Computed values

formula	space group	system	functional	remark	result
TiO2	P3221	-	PBEsol+U	-	energy relative to the P3121 structure 0.00 meV/atom
Sr2TiSnO6	Pmm2	at 2.5 GPa	LDA	doubtful	mean electron effective mass 0.96 m_e
delta′-NbN	P63/mmc	+1.6% uniaxial strain along [0001]	GGA-PBE	-	density of states within about 0.2 eV of the Fermi level 0.194 states/eV per atom; mean Fermi velocity 4.410 10⁵ m/s; energy relative to the unstrained cell 4.605 meV/atom; uniaxial stress, positive in tension 8.564 GPa
NiZnV₂O₇	C2	-	PBE+U	-	volume 14.0 Å³/atom
ordered PtNiGe₀.₅Si₁.₅	Pm	+1.5% uniaxial strain along [010], other dimensions held	PET-OMat-S (machine-learned potential)	-	energy relative to the unstrained cell 1.765 meV/atom; uniaxial stress, positive in tension 2.716 GPa
ordered CoGe₀.₄Si₀.₆	P4/mmm	+0.5% biaxial strain in the (001) plane	SevenNet-l3i5 (machine-learned potential)	-	volume 11.5 Å³/atom
Ni₂₁C₆Sb₂	Fm3̄m	-	GGA-PBE	-	largest spin moment on one atom 0.000 μB
Si5Ge3	P-43m	at 2 GPa	SevenNet-0 (machine-learned potential)	-	volume 21.0 Å³/atom